Calculated properties

Na2CN2 (disodium cyanamide) (space group C2/m, No. 12), biaxially strained by +2% in the (001) plane
functional: PBEsol
electron effective mass: 0.74 m_e

Mn4Fe8NiPt (space group C2, No. 5)
functional: MACE-MPA-0 (machine-learned potential)
volume: 11.7 Å³/atom

Y2CoCrO6 (space group R-3), on the lattice of La2CoCrO6
functional: PBEsol+U+SOC
magnetic moment: 0.30 μB/atom

TeO2 (tellurium dioxide) (space group Ima2, No. 46)
functional: PBEsol
hole mass (harmonic mean over directions): 1.270 m_e